When a surface Ir atom (bonded to H and 9 Ir; level with the adsorbate-free surface's top heavy atom; one of 4 alike) beside reacted SiH3(NEt2) (split into C4H10NSi (on Ir) and 3 × H (on Ir)) on bare Ir(111) slab (coverage 0.98 per nm²) is calculated with PBEsol ΔSCF on r2SCAN+rVV10 geometries (remark: its lab check passed, but had no case like this; other products may be lower), the Ir 4f7/2 binding energy (referenced to the Fermi level, calibrated to one measured line) is 60.37 eV and the Ir 4f7/2 binding energy shift relative to the substrate peak is -0.43 eV.